Computed values

compound  system  functional  remark  Np↑ − Np↓ in the atom's PAW sphere [electrons]
monoclinic HfO2  defect pair of substitutional strontium on the hafnium site and substitutional tungsten on the hafnium site (Sr_Hf–W_Hf), charge +1, spin 1/2, about C1 symmetry, nucleus: O with 2 Hf at 2.03 to 2.08 Å, 1 O at 2.07 Å and 1 Sr at 2.37 Å, with the most spin  hybrid DFT (HSE06)  this charge is never the stable one  0.456